Al3ZnSc2 (space group P6_3/mmc, no. 194) by DFT (r2SCAN) => unit cell dimension a 5.345 Å, unit-cell parameter c 8.528 Å, density 3.718 g/cm³, mean nearest-neighbour (NN) spacing 2.779 Å, minimum interatomic distance 2.616 Å
Ru2MgGe2 (space group P4/mbm, no. 127), substitutional Au impurity at the Ru site (Au_Ru), substitution level 1/12 by DFT (r2SCAN) => unit cell dimension a 7.199 Å, unit-cell parameter c 2.919 Å, mean dopant–neighbour distance over the 6 closest atoms 2.721 Å, relative variation of the volume per atom 1.835 %
BiMnNa (space group P4/nmm, no. 129), substitutional As impurity at the Bi site (As_Bi), substitution level 1/8 by DFT (PBEsol) => unit cell dimension a 4.363 Å, unit-cell parameter c 7.503 Å, mean dopant–neighbour distance over the 4 closest atoms 2.504 Å, relative variation of the volume per atom -2.735 %
ScPtPdZn (space group I-4m2) by DFT (r2SCAN) => unit cell dimension a 4.133 Å, unit-cell parameter c 7.347 Å
Ni7Co2Fe2Mn (space group P4/mmm, no. 123), substitutional Pt impurity at the Co site (Pt_Co), substitution level 1/8 by DFT (PBEsol) => unit cell dimension a 3.490 Å, unit-cell parameter c 10.62 Å, mean dopant–neighbour distance over the 12 closest atoms 2.528 Å, relative variation of the volume per atom 1.150 %
AlInAu2Pd2Ti2 (space group P-4m2, no. 115) by DFT (r2SCAN) => unit cell dimension a 4.415 Å, unit-cell parameter c 6.749 Å
copper indium sulfide (CuInS2) (space group R3m, no. 160), substitutional Cl impurity at the S site (Cl_S) (next to 1 Cu and 3 In), substitution level 1/14 by DFT (r2SCAN) => unit cell dimension a 3.950 Å, unit-cell parameter c 19.28 Å, mean dopant–neighbour distance over the 4 closest atoms 2.775 Å, relative variation of the volume per atom 2.182 %
Heusler Co2MnGe, substitutional Au impurity at the Ge site (Au_Ge), substitution level 1/8 by DFT (r2SCAN) => unit cell dimension a 5.725 Å, mean dopant–neighbour distance over the 8 closest atoms 2.529 Å, relative variation of the volume per atom 2.087 %